Within hybrid DFT (HSE06), FrGdS2 (space group R-3m) is found to have a theoretical band gap of 3.02 eV.
Within DFT (r2SCAN), Cu3Zr2Sc3 (space group Immm) is found to have a theoretical band gap of 0.00 eV.
Pd9MnNb2 (space group P4/mmm) was studied in DFT (r2SCAN), where its theoretical band gap equals 0.00 eV.
Within hybrid DFT (HSE06), WFe4Sr5O15 (space group C2/m) is found to have a theoretical band gap of 0.62 eV.
Within DFT (r2SCAN), Ru5V2SiB2 (space group P4/mbm) is found to have a theoretical band gap of 0.00 eV.
Within hybrid DFT (HSE06), Bi9Si6O26 (space group P1) is found to have a theoretical band gap of 1.92 eV.
SnCu2Y5 (space group I4/mcm) was studied in DFT (r2SCAN), where its theoretical band gap equals 0.00 eV.
Within hybrid DFT (HSE06), Ba6AsP2Cl3 (space group C2/m) is found to have a theoretical band gap of 1.77 eV.
Within hybrid DFT (HSE06), Cu2LiK3F9 (space group P-3m1) is found to have a theoretical band gap of 1.03 eV.
Within DFT (r2SCAN), Al2Zn7Ag2 (space group C2/m) is found to have a theoretical band gap of 0.00 eV.
Within DFT (r2SCAN), IrTaSi (space group F-43m) is found to have a theoretical band gap of 1.00 eV.
Within r²SCAN+rVV10, C16H10F6N2O2Pd (space group P-1) is found to have a theoretical band gap of 2.27 eV.